Computed values

According to r2SCAN+rVV10 on rescaled r2SCAN geometries, an interstitial Br atom in WN (Pm-3m, no. 221) (Br kicks out one N and occupies its site, Br₂ partial pressure of 1 bar, neglecting compound formation) (remark: not checked against measurements; the lowest interstitial has a host atom off its site, which may take a high barrier to reach; in the undisturbed crystal it would dissolve less, bind to vacancies much more strongly and perhaps move faster; the small cell strains the interstitial, raising its energy) has a log10 of the bromine solubility (atoms per host atom) at 100 °C of -73.3, a log10 of the bromine solubility (atoms per host atom) at 400 °C of -42.4 and a log10 of the bromine solubility (atoms per host atom) at 800 °C of -28.1.
According to DFT (r2SCAN), an interstitial Br atom in RhAl (Pm-3m, no. 221) (P_HBr = P_H₂ = 1 bar, solid solution only, compounds not considered) (remark: not checked against measurements; the small cell strains the interstitial, raising its energy) has a log10 of the bromine solubility (atoms per host atom) at 100 °C of -140.4, a log10 of the bromine solubility (atoms per host atom) at 400 °C of -80.0 and a log10 of the bromine solubility (atoms per host atom) at 800 °C of -51.8.
According to DFT (r2SCAN), an interstitial Br atom in TaN (P-6m2, no. 187) (Br kicks out one N and occupies its site, Br₂ partial pressure of 1 bar, neglecting compound formation) (remark: not checked against measurements; the small cell strains the interstitial, raising its energy) has a log10 of the bromine solubility (atoms per host atom) at 100 °C of -164.7, a log10 of the bromine solubility (atoms per host atom) at 400 °C of -93.5 and a log10 of the bromine solubility (atoms per host atom) at 800 °C of -60.5.
According to RPBE on rescaled r2SCAN geometries, interstitial Br in CoAl (Pm-3m) (under 1 bar of Br2, if no compound forms) (remark: not checked against measurements; run without spin, though r2SCAN would give the crystal moments; the small cell strains the interstitial, raising its energy) has a log10 of the bromine solubility (atoms per host atom) at 100 °C of -132.9, a log10 of the bromine solubility (atoms per host atom) at 400 °C of -75.7 and a log10 of the bromine solubility (atoms per host atom) at 800 °C of -49.1.